Compound; System; Method; Remark; Result
normal Si-Si bond in the near-interface region of SiO2 on (001)-oriented Si (model 3); 1.6 Å into the Si from interface 1, total charge 0, reaction: Si-Si + HCl → Si-Cl + H-Si; r2SCAN+rVV10 + transition-state theory with a kT/h prefactor; "one path at one site in one model; more than one step, with one saddle converged; not checked against measurements"; "log10 of the zero-point-corrected forward rate per second (at 125 °C) -3.4; log10 of the zero-point-corrected forward rate per second (at 400 °C) 3.5; log10 of the zero-point-corrected reverse rate per second (at 125 °C) 2.7; log10 of the zero-point-corrected reverse rate per second (at 400 °C) 7.1"
dangling bond on an In atom bonded to two P and one O, close to the interface of In-terminated InP(001) with Al2O3; 0.5 Å into the InP from interface 1, the upper cation-terminated (001) face of InP against Al2O3, total charge 0, reaction: In-H → bare In + H on a nearby anion; r2SCAN + transition-state theory with a kT/h prefactor; "one path at one site in one model; not checked against measurements"; "log10 of the zero-point-corrected forward rate per second (at 125 °C) 1.5; log10 of the zero-point-corrected forward rate per second (at 400 °C) 6.4; log10 of the zero-point-corrected reverse rate per second (at 125 °C) 10.3; log10 of the zero-point-corrected reverse rate per second (at 400 °C) 11.6"
SiO2/Si0.5Ge0.5(001) strained to Si; Si dangling bond (backed by two Si and one Ge, a centre of the Pb family) near the interface, 0.9 Å into the Si0.5Ge0.5 from interface 1, total charge 0, reaction: Si• + HF → Si-F + H; r2SCAN+rVV10 + transition-state theory with a kT/h prefactor; "one path at one site in one model; the released atom ends up bonded, not free; an end point may not be fully relaxed; more than one step, with one saddle converged; not checked against measurements"; "log10 of the zero-point-corrected forward rate per second (at 125 °C) -1.4; log10 of the zero-point-corrected forward rate per second (at 400 °C) 4.7"
near-interface Ge dangling bond with two O and one Ge back-bonds at GeO2 on Ge(001) (model 2); 1.1 Å into the amorphous GeO2 from interface 1, total charge 0, reaction: Ge-H → H in one of that atom's back bonds; HISS + transition-state theory with a kT/h prefactor; "one path at one site in one model; the bonds that change differ from those named; not checked against measurements"; "log10 of the zero-point-corrected forward rate per second (at 125 °C) -13.5; log10 of the zero-point-corrected forward rate per second (at 400 °C) -2.5; log10 of the zero-point-corrected reverse rate per second (at 125 °C) -2.6; log10 of the zero-point-corrected reverse rate per second (at 400 °C) 4.0"